{"formula": "B3P2N", "sg": "Cmc2_1", "xc": "GGA-PBEsol", "static k value": 9}
{"formula": "Y2ScInN4", "sg": "I-4m2", "case": "V_N[0] center (next to 2 In, 1 Sc and 3 Y), 32-atom cell, from the pure elements", "xc": "r²SCAN", "E_form [eV]": 2.7}
{"formula": "MgSn5O6", "sg": "Pmm2", "case": "atomically thin sheet, 1 layer", "xc": "PBE+D3(BJ)", "average electron effective mass [m_e]": 1.00}
{"formula": "Al4Sb3As", "sg": "P-43m", "xc": "rSCAN", "V/N [Å^3/atom]": 28}